Simulation summary

r²SCAN gives Zn2TiMg in No. 225 a plasma frequency of 3.78 eV, a v_F,rms of 4.64 ×10⁵ m/s and a resistivity–mean free path product (ρλ) of 16.5 ×10⁻¹⁶ Ω m².